{"formula": "O-deficient, Mg-doped monoclinic HfO2 (P21/c), 3.12% of cation sites holding Mg and 1.56% of O sites empty for charge neutrality", "case": "0% biaxial strain relative to the polar phase's (111) plane, lowest-energy orientation for this phase, one Hf31MgO63 SQS cell", "xc": "r2SCAN+rVV10", "remark": "the monoclinic phase is strongly distorted", "Q_Bader(Mg), mean [e]": 1.77, "Q_Bader(Hf), mean [e]": 2.73, "Q_Bader(O), mean [e]": -1.37}